{"compound": "TaMo2Te2Se4", "space_group": "P3m1, No. 156", "method": "r2SCAN+rVV10", "magnetic moment [Bohr magnetons per atom]": 0.10}
{"compound": "SnTe2", "space_group": "I-42d, No. 122", "method": "hybrid DFT (HSE06)", "theoretical minimum vertical gap between the valence and conduction bands [eV]": 1.42, "theoretical electronic band gap E_g with SOC included [eV]": 0.74, "theoretical lowest direct bandgap including spin-orbit interaction [eV]": 1.04}
{"compound": "Ti3Ga2N", "space_group": "P4_132, No. 213", "method": "DFT (r2SCAN)", "σ_abs/V for a small spherical nanoparticle in water at λ = 400–700 nm [μm²/μm³]": 12, "σ_abs/V for a small spherical nanoparticle in water at λ = 700–1350 nm [μm²/μm³]": 6.1}
{"compound": "CaAg4Ga2", "space_group": "R-3m, No. 166", "method": "DFT (r2SCAN)", "Ca-3d N(E_F) per eV per Ca atom": 0.34, "Ag-4d N(E_F) per eV per Ag atom": 0.059, "Ga-4s N(E_F) per eV per Ga atom": 0.053, "Ga-4p N(E_F) per eV per Ga atom": 0.64}
{"compound": "ordered LiTa0.25Nb0.75O3", "space_group": "R3, No. 146", "method": "DFT (r2SCAN)", "VB1–VB2 splitting [eV]": 0.00}
{"compound": "MnBPO4(OH)2", "space_group": "P3_121, No. 152", "method": "r2SCAN+U", "incompressibility [GPa]": 89}
{"compound": "C7H6ClNO2", "space_group": "P-1", "method": "r2SCAN+rVV10 shifted to the HSE06 gap", "n (λ = 589 nm, E at 30° to a)": 1.52, "n (λ = 589 nm, E at 44° to b)": 1.85, "RI at 589 nm (35° from the c axis)": 2.05}
{"compound": "Rb4Pu3HfS8", "space_group": "R-3m, No. 166", "method": "r2SCAN+rVV10", "⟨V_Bader⟩(Rb) [Å³]": 27.3, "⟨V_Bader⟩(Pu) [Å³]": 21.2, "⟨V_Bader⟩(Hf) [Å³]": 13.1, "⟨V_Bader⟩(S) [Å³]": 31.1}